ordered CuGa₀.₅Al₀.₅Te₂ (I-4, tetragonal) was studied in r²SCAN, where its wavenumber of the lowest-lying optical phonon at the Brillouin zone centre (negative if imaginary) equals 60.60 cm^-1.
Cd₃Zn₃S₂Te₄ (P3m1, trigonal) was studied in Stillinger-Weber (force field), where its wavenumber of the lowest-lying optical phonon at the Brillouin zone centre (negative if imaginary) equals 30.63 cm^-1.
B₃N₂Sb (P-4m2, tetragonal) was studied in GGA-PBEsol, where its wavenumber of the lowest-lying optical phonon at the Brillouin zone centre (negative if imaginary) equals -170.0 cm^-1.
Within SevenNet-0 (machine-learned potential), Ba3CaN2O (P4/mmm) is found to have a wavenumber of the lowest-lying optical phonon at the Brillouin zone centre (negative if imaginary) of 26.33 cm^-1.
Within r²SCAN, ordered In₀.₅Ga₀.₂₅Al₀.₂₅P (Cm, monoclinic) is found to have a wavenumber of the lowest-lying optical phonon at the Brillouin zone centre (negative if imaginary) of 65.73 cm^-1.
CsK₂Br₃ (Immm, orthorhombic) was studied in SevenNet-l3i5 (machine-learned potential), where its wavenumber of the lowest-lying optical phonon at the Brillouin zone centre (negative if imaginary) equals 30.79 cm^-1.
Within HSE, WPd₂ (Immm, orthorhombic) is found to have a wavenumber of the lowest-lying optical phonon at the Brillouin zone centre (negative if imaginary) of 119.3 cm^-1.
Within HSE, Hf2Zr2O (P-3m1) is found to have a wavenumber of the lowest-lying optical phonon at the Brillouin zone centre (negative if imaginary) of 67.33 cm^-1.
ferroelectric LiNbO₃ was studied in r²SCAN, where its wavenumber of the lowest-lying optical phonon at the Brillouin zone centre (negative if imaginary) equals 156.1 cm^-1, its directionally averaged lattice thermal conductivity κ_L at room temperature equals 4.562 W m⁻¹ K⁻¹, its κ_lat ⊥ c at room temperature equals 4.021 W m⁻¹ K⁻¹, its κ_L,c(300 K) equals 5.646 W m⁻¹ K⁻¹ and its isotropic average of the lattice thermal conductivity tensor at room temperature in the absence of isotopic disorder equals 4.570 W m⁻¹ K⁻¹. In the lab, LiNbO3 (R3c) shows a thermal conductivity of 4.6 W/(m K), a thermal conductivity of 4.5 W/(m K) (single crystal, in the basal plane, 300 K) and a thermal conductivity of 4.4 W/(m K) (single crystal, along c, 300 K).
Hf2TaMoS4Se4 (C2/m) was studied in rVV10 (remark: not the ground state), where its wavenumber of the lowest-lying optical phonon at the Brillouin zone centre (negative if imaginary) equals -63.31 cm^-1.
ZnIn₂ (I4/mcm, tetragonal) was studied in HSE, where its wavenumber of the lowest-lying optical phonon at the Brillouin zone centre (negative if imaginary) equals 51.37 cm^-1.
CsLuSeTe (R3m) was studied in r²SCAN, where its wavenumber of the lowest-lying optical phonon at the Brillouin zone centre (negative if imaginary) equals 48.63 cm^-1, its directionally averaged lattice thermal conductivity κ_L at room temperature equals 1.792 W m⁻¹ K⁻¹, its κ_lat ⊥ c at room temperature equals 2.143 W m⁻¹ K⁻¹, its κ_L,c(300 K) equals 1.091 W m⁻¹ K⁻¹ and its isotropic average of the lattice thermal conductivity tensor at room temperature in the absence of isotopic disorder equals 1.804 W m⁻¹ K⁻¹.